DFT results

When iron(III) fluoride (Fd-3m) is calculated with r2SCAN+U, the largest atomic moment is 4.10 μB, the magnetisation is 0.00 T and the lead of parallel spins over the best other order is -84 meV per magnetic atom. In experiments on it, the ordered moment is 3.32 μB (pyrochlore, for Fe, neutron diffraction). In experiments on FeF3 (R-3c), the saturation magnetisation is 0.00402 T (300 K, weak ferromagnetic moment).